{"compound": "RbK2Ag3Sb2", "space_group": "R-3m", "method": "r²SCAN+D3(BJ)", "mixing energy relative to K3Ag3Sb2 and Rb3Ag3Sb2 in the R-3m structure [meV atom⁻¹]": -14.00}